DFT-PBEsol predicts that neutral gold on the silicon site (Au_{Si}) in V6AuSi (space group Pm-3) (cell size N_atoms = 32) has a density of states within about 0.4 eV of the Fermi level of 1.201 states/eV per atom, a net spin moment of the cell of 0.000 μB and a largest spin moment on one atom of 0.000 μB. HISS predicts that a neutral missing sodium atom (V_{Na}) (site 1 of 2) in Na2ScCrSe4 (space group P2/m) (cell size N_atoms = 32) (remark: doubtful: the moment doesn't fit the electron count, so bands are partly filled on this k-mesh) has a calculated widest gap near the Fermi level of 1.634 eV, a calculated gap between filled and empty levels of 0.000 eV, a net spin moment of the cell of 12 μB and a largest spin moment on one atom of 3.230 μB. SevenNet-0 (machine-learned potential) gives substitutional oxygen on the nitrogen site (O_{N}) (next to 3 Hf and 3 Zr) in Hf3ZrC3N (space group Cm) (1 in every 6 substituted) a substitution energy of -1.80 eV. r2SCAN+SOC predicts that CaPdAgZn (space group R3m) has a density of states within about 0.2 eV of the Fermi level of 0.359 states/eV per atom and a mean Fermi velocity of 8.751 10⁵ m/s. DFT-r2SCAN predicts that the (110) In2BiTe surface (space group Cmcm) (9.1 Å thin film) has a density of states within about 0.2 eV of the Fermi level of 0.279 states/eV per atom. DFT-PBEsol gives the (110) chalcopyrite BeGeAs2 surface (15.3 Å thin film) a surface energy of 0.95 J/m2. rev-vdW-DF2 gives MgSn3O4 (space group I4mm) a volume of 17.6 Å³/atom. DFT-r2SCAN gives the (110) surface of Zr2AgIn (space group P4/mmm) (6.6 Å film) a work function of 3.89 eV. DFT-r2SCAN gives TaMo (space group P4mm) a lattice constant a of 3.203 Å and a lattice constant c of 9.759 Å. rVV10 gives a neutral missing iodine atom (V_{I}) in Y2CI2 (space group P-3m1) (relative to the pure elements, supercell of 45 atoms) a defect formation energy of 2.67 eV. DFT-r2SCAN gives substitutional manganese on the cobalt site (Mn_{Co}) in Co2Pd9Au (space group P4/mmm) (1 in every 8 substituted) a density of states within about 0.4 eV of the Fermi level of 0.856 states/eV per atom, a spin polarisation near the Fermi level of -35.24 %, a net spin moment of the cell of 30.32 μB and a largest spin moment on one atom of 4.076 μB. HISS gives a neutral missing palladium atom (V_{Pd}) in IrPd2Te6 (space group P-31m) (cell size N_atoms = 27) a density of states within about 0.4 eV of the Fermi level of 0.246 states/eV per atom. OFR2 gives substitutional oxygen on the carbon site (O_{C}) in Si5C (space group Cmc21) (1 in every 6 substituted) (remark: doubtful: it includes the strain energy of another functional's geometry) a substitution energy of -2.95 eV. MGGAC predicts that the (010) RuSeTe surface (space group P21/c) (12.3 Å thin film) has an ionization energy of 5.20 eV. DFT-r2SCAN predicts that In7PbO12 (space group P1) (dopant pair: middle) has a calculated widest gap near the Fermi level of 0.806 eV and a calculated gap between filled and empty levels of 0.806 eV. PET-MAD-S 1.6 (machine-learned potential) predicts that the (110) ScRh4 surface (space group I4/m) (4.3 Å thin film) has a surface energy of 2.44 J/m2. DFT-r2SCAN predicts that substitutional sulfur on the nitrogen site (S_{N}) (site 2 of 2) in zinc nitride (space group Ia-3) (1 in every 16 substituted) has a lattice constant a of 9.840 Å, a mean distance from the doped site to its 6 nearest neighbours of 2.425 Å and a change in volume per atom of 3.889 %. DFT-r2SCAN predicts that Ag substituting for Bi in Ba2BiTaO6 (space group R-3) (1 in 4) (remark: doubtful: the moment doesn't fit the electron count, so bands are partly filled on this k-mesh) has a net spin moment of the cell of 1.407 μB and a largest spin moment on one atom of 0.472 μB. r2SCAN+D3(BJ) gives HfZr2S6 (space group P-31m) (remark: doubtful) a mean electron mass of 0.66 m_e. DFT-r2SCAN predicts that the (001) surface of TiVSi4 (space group C2/m) (7.1 Å film) has a density of states within about 0.2 eV of the Fermi level of 0.358 states/eV per atom. DFT-r2SCAN gives the (010) AuAg3 surface (space group C2/m) (5.7 Å thin film) a surface energy of 1.07 J/m2. DFT-PBEsol gives a neutral missing lutetium atom (V_{Lu}) in LuFe2 (space group P63/mmc) (cell size N_atoms = 36) a mean outward shift of the defect site's first shell of neighbours of -0.024 Å and a largest shift of a host atom of 0.448 Å. DFT-PBEsol gives substitutional magnesium on the scandium site (Mg_{Sc}) in ScRhAu2 (space group P4/mmm) (1 in every 8 substituted) a density of states within about 0.4 eV of the Fermi level of 0.185 states/eV per atom. HISS gives the (11-20) Ti4AlGeN2 surface (space group P-6m2) (4.5 Å thin film) a work function of 3.49 eV.